Computed values

At the dielectric-dependent range-separated hybrid r2SCAN level, Pt substituting for Mo in free-standing monolayer 2H-MoSe₂ (remark: the defect holds the carrier little better than the perfect sheet does; a charge is only barely stable; such values missed their lab check) shows a charge-state transition level (-1/-2) referenced to the VBM of 2.42 eV, a charge-state transition level (-1/-2) under the CBM of 0.01 eV and a (-1/-2) transition level referenced to vacuum of -3.56 eV.
According to HSE06, interstitial Pt (Ptᵢ) in diamond (carbon) (remark: a lower state may be missing; spin-orbit coupling matters here, and is left out; less sure for a partly filled d or f shell; a charge may not be stable; the host's gap may be too narrow; not converged with the cell's size; this method missed its lab check) has a charge-state transition level (-1/-2) referenced to the VBM of 5.01 eV and a charge-state transition level (-1/-2) under the CBM of 0.28 eV.
According to HSE06, interstitial W (Wᵢ) in alpha-gallium oxide (R3̄c) (remark: a lower state may be missing; spin-orbit coupling matters here, and is left out; less sure for a partly filled d or f shell; an unsure finite-size correction; the host's gap may be too narrow; this method missed its lab check) has a charge-state transition level (+6/+5) referenced to the VBM of 2.11 eV and a charge-state transition level (+6/+5) under the CBM of 2.53 eV.
According to G0W0@r2SCAN + r2SCAN relaxation energies, N on O's site in HfO2 (P42/nmc) (remark: an unsure finite-size correction; a charge may not be stable; the host's gap may be too narrow; not converged with the cell's size; not checked against measurements) has a charge-state transition level (+5/+4) referenced to the VBM of 1.80 eV.
According to r2SCAN with HSE06 band edges, B at the O position (B_O) in rutile tin dioxide (remark: an unsure finite-size correction; the host's gap may be too narrow; the carriers probably lie mostly on the host's atoms) has a charge-state transition level (+5/+3) referenced to the VBM of 1.45 eV and a charge-state transition level (+5/+3) under the CBM of 1.40 eV.
According to DD-r2SCAN, a N–N defect pair (N_O–N_O) in wurtzite zinc oxide (lowest-energy configuration for each charge state) (remark: not checked against measurements) has a charge-state transition level (+2/-1) referenced to the VBM of 2.13 eV, a rate of change with pressure of ET − EV for the (+2/-1) level of -25 meV/GPa and a pressure coefficient of EC − ε(+2/-1) of 40 meV/GPa.
According to DD-r2SCAN, Ag at the Ti position (Ag_Ti) in rutile (titanium dioxide) (N↑ − N↓ equivalent to 0 μB at q = -1 and 1 μB at q = -2, higher-lying local minimum at q = -2) (remark: the spin is unsure; depends on the cell's size) has a charge-state transition level (-1/-2) referenced to the VBM of 1.20 eV and a charge-state transition level (-1/-2) under the CBM of 2.28 eV.
According to DD-r2SCAN, Zn at the Si position (Zn_Si) in β-silicon nitride (lowest-energy configuration for each charge state) (remark: not checked against measurements) has a charge-state transition level (-1/-2) referenced to the VBM of 2.09 eV, a rate of change with pressure of ET − EV for the (-1/-2) level of 2 meV/GPa and a pressure coefficient of EC − ε(-1/-2) of 12 meV/GPa.
According to dielectric-dependent range-separated hybrid r2SCAN, Se substitutional at the Zr site of freestanding single-layer 1T-ZrSe₂ (remark: one charge is never the lowest in HSE06 (negative U); such values missed their lab check) has a charge-state transition level (0/-1) referenced to the VBM of 1.68 eV, a charge-state transition level (0/-1) under the CBM of 0.15 eV, a (0/-1) transition level referenced to vacuum of -4.82 eV, a charge-state transition level (-1/-2) referenced to the VBM of 1.41 eV, a charge-state transition level (-1/-2) under the CBM of 0.41 eV and a (-1/-2) transition level referenced to vacuum of -5.08 eV.
According to HISS, Ni at the Si position (Ni_Si) in 4H-silicon carbide (P6₃mc) (at a hexagonal (h) Si lattice site, total spin moment 3 μB in the -1 charge state and 2 μB in the -2 charge state) (remark: this method missed its lab check) has a charge-state transition level (-1/-2) referenced to the VBM of 2.36 eV and a charge-state transition level (-1/-2) under the CBM of 1.32 eV.
At the DD-RSH-CAM level, interstitial Ru (Ruᵢ) in ferroelectric orthorhombic zirconia (remark: a lower state may be missing; less sure for a partly filled d or f shell; this method missed its lab check) shows a charge-state transition level (0/-2) referenced to the VBM of 5.31 eV and a charge-state transition level (0/-2) under the CBM of 1.16 eV.
According to r2SCAN with HSE06 band edges, interstitial W in ScAl7N8 (Cm) (an ordered alloy) (remark: a lower state may be missing; spin-orbit coupling matters here, and is left out; less sure for a partly filled d or f shell; an unsure finite-size correction; the host's gap may be too narrow) has a charge-state transition level (+6/+5) referenced to the VBM of 0.62 eV, a charge-state transition level (+6/+5) under the CBM of 4.72 eV, a charge-state transition level (+5/+4) referenced to the VBM of 0.94 eV, a charge-state transition level (+5/+4) under the CBM of 4.40 eV, a charge-state transition level (+4/+3) referenced to the VBM of 1.60 eV and a charge-state transition level (+4/+3) under the CBM of 3.74 eV.
According to HSE06, Ca at the Al position (Ca_Al) in α-alumina (R3̄c) (M_tot = 2 μ_B at q = +1, M_tot = 1 μ_B at q = 0) has a charge-state transition level (+1/0) referenced to the VBM of 0.65 eV and a charge-state transition level (+1/0) under the CBM of 7.46 eV.
According to HSE06, Ni interstitial inside the layer of free-standing monolayer 2H-MoTe₂ (remark: such values missed their lab check) has a charge-state transition level (0/-1) referenced to the VBM of 1.40 eV, a charge-state transition level (0/-1) under the CBM of 0.17 eV and a (0/-1) transition level referenced to vacuum of -3.82 eV.
At the G0W0@r2SCAN + r2SCAN relaxation energies level, interstitial Al (Alᵢ) in low quartz (silica) (remark: a lower state may be missing; the host's gap may be too narrow; the carriers probably lie mostly on the host's atoms; not converged with the cell's size; not checked against measurements) shows a charge-state transition level (+1/-1) referenced to the VBM of 6.99 eV.
At the dielectric-dependent range-separated hybrid r2SCAN level, an adatom of Ni on free-standing monolayer phosphorene (remark: such values missed their lab check) shows a charge-state transition level (+1/0) referenced to the VBM of 0.22 eV, a charge-state transition level (+1/0) under the CBM of 1.93 eV and a (+1/0) transition level referenced to vacuum of -5.54 eV.
At the G0W0@r2SCAN + r2SCAN relaxation energies level, Au at the Zr position (Au_Zr) in orthorhombic perovskite lead zirconate (Pbam) (remark: spin-orbit coupling matters here, and is left out; less sure for a partly filled d or f shell; the host's gap is unsure; not converged with the cell's size; not checked against measurements) shows a charge-state transition level (+1/-1) referenced to the VBM of 1.14 eV and a charge-state transition level (-1/-3) referenced to the VBM of 1.30 eV.
At the r2SCAN+rVV10 level, Ti on Mo's site beside O on S's site in free-standing monolayer 2H-MoS2 (remark: such values missed their lab check) shows a charge-state transition level (-1/-2) referenced to the VBM of 1.81 eV, a charge-state transition level (-1/-2) under the CBM of -0.04 eV and a (-1/-2) transition level referenced to vacuum of -4.35 eV.
According to rev-vdW-DF2, H adatom on free-standing monolayer GaTe (remark: the same atoms are lower as another defect; such values missed their lab check) has a charge-state transition level (+1/0) referenced to the VBM of 0.97 eV, a charge-state transition level (+1/0) under the CBM of 0.48 eV, a (+1/0) transition level referenced to vacuum of -4.53 eV, a charge-state transition level (0/-1) referenced to the VBM of 1.21 eV, a charge-state transition level (0/-1) under the CBM of 0.24 eV and a (0/-1) transition level referenced to vacuum of -4.29 eV.
At the DD-RSH-CAM level, Zr at the Li position (Zr_Li) in ferroelectric lithium niobate (remark: less sure for a partly filled d or f shell) shows a charge-state transition level (+3/+2) referenced to the VBM of 5.00 eV and a charge-state transition level (+3/+2) under the CBM of 1.29 eV.
At the HSE06 level, NH_S in free-standing monolayer 1T-HfS₂ (remark: the defect holds the carrier little better than the perfect sheet does; such values missed their lab check) shows a charge-state transition level (+2/0) referenced to the VBM of -0.31 eV, a charge-state transition level (+2/0) under the CBM of 2.49 eV and a (+2/0) transition level referenced to vacuum of -7.37 eV.
According to dielectric-dependent range-separated hybrid r2SCAN, F substitutional at the Se site of freestanding single-layer 1T-SnSe₂ (remark: a shallow level, mostly set by the cell's size; depends on the cell's size; such values missed their lab check) has a charge-state transition level (+1/0) referenced to the VBM of 1.61 eV, a charge-state transition level (+1/0) under the CBM of 0.76 eV and a (+1/0) transition level referenced to vacuum of -5.44 eV.
According to rev-vdW-DF2, Na substitutional at the Sn site of freestanding single-layer 1T-SnS₂ (remark: such values missed their lab check) has a charge-state transition level (-1/-2) referenced to the VBM of 2.05 eV, a charge-state transition level (-1/-2) under the CBM of -0.56 eV and a (-1/-2) transition level referenced to vacuum of -4.90 eV.
According to dielectric-dependent range-separated hybrid r2SCAN, Cl on S's site in free-standing monolayer SnS (puckered) (remark: depends on the cell's size; one charge is never the lowest in HSE06 (negative U); such values missed their lab check) has a charge-state transition level (+1/0) referenced to the VBM of 2.23 eV, a charge-state transition level (+1/0) under the CBM of 0.85 eV, a (+1/0) transition level referenced to vacuum of -3.44 eV, a charge-state transition level (0/-1) referenced to the VBM of 2.25 eV, a charge-state transition level (0/-1) under the CBM of 0.83 eV and a (0/-1) transition level referenced to vacuum of -3.42 eV.
According to G0W0@r2SCAN + r2SCAN+rVV10 relaxation energies, interstitial Al (Alᵢ) in In₄AsP₃ (P4̄3m) (ordered phase of the alloy) (remark: a lower state may be missing; an unsure finite-size correction; not converged with the cell's size; not checked against measurements) has a charge-state transition level (+3/+2) referenced to the VBM of 0.71 eV.
According to r2SCAN with HSE06 band edges, P on Zn's site in zinc-blende ZnSe (F-43m) (remark: a charge may not be stable; an unsure finite-size correction; the host's gap may be too narrow) has a charge-state transition level (+3/+2) referenced to the VBM of 0.12 eV and a charge-state transition level (+3/+2) under the CBM of 2.30 eV.
At the HSE06 level, Re on In's site in zinc-blende InP (F-43m) (remark: spin-orbit coupling matters here, and is left out; less sure for a partly filled d or f shell; a charge may not be stable) shows a charge-state transition level (+2/+1) referenced to the VBM of 0.15 eV and a charge-state transition level (+2/+1) under the CBM of 1.27 eV.
At the HISS level, a vacant Si site (Va_Si) in sinoite (disilicon dinitride oxide) (N↑ − N↓ equivalent to 0 μB at q = 0 and 1 μB at q = -1, higher-lying local minimum at q = -1) (remark: one charge is never the lowest (negative U); this method missed its lab check) shows a charge-state transition level (0/-1) referenced to the VBM of 3.58 eV and a charge-state transition level (0/-1) under the CBM of 3.85 eV.
At the r2SCAN+rVV10 with HSE06 band edges level, N at the Se position (N_Se) in rhombohedral indium monoselenide (substitutional site 3a, coordination number 3 with In ligands, mean bond length at the site 2.65 Å) (remark: may be too deep; only probably shallow; this method missed its lab check) shows a charge-state transition level (0/-1) referenced to the VBM of 0.17 eV and a charge-state transition level (0/-1) under the CBM of 0.98 eV.
According to dielectric-dependent range-separated hybrid r2SCAN, substrate-free 1L 2H-WS₂ with one Si adatom (remark: such values missed their lab check) has a charge-state transition level (0/-1) referenced to the VBM of 2.95 eV, a charge-state transition level (0/-1) under the CBM of -0.03 eV and a (0/-1) transition level referenced to vacuum of -3.48 eV.
At the HSE06 level, W at the Ta position (W_Ta) in LiNbO3-type lithium tantalate (remark: spin-orbit coupling matters here, and is left out; a less sure level; less sure for a partly filled d or f shell; the host's gap is unsure) shows a charge-state transition level (+1/0) referenced to the VBM of 4.22 eV, a charge-state transition level (+1/0) under the CBM of 1.26 eV, a charge-state transition level (0/-1) referenced to the VBM of 4.50 eV, a charge-state transition level (0/-1) under the CBM of 0.98 eV, a charge-state transition level (-1/-2) referenced to the VBM of 4.80 eV and a charge-state transition level (-1/-2) under the CBM of 0.68 eV.
According to HSE06, Ni at the La position (Ni_La) in hexagonal lanthanum oxide (lowest-energy configuration for each charge state) (remark: not checked against measurements) has a charge-state transition level (-1/-2) referenced to the VBM of 3.58 eV, a rate of change with pressure of ET − EV for the (-1/-2) level of 39 meV/GPa and a pressure coefficient of EC − ε(-1/-2) of -34 meV/GPa.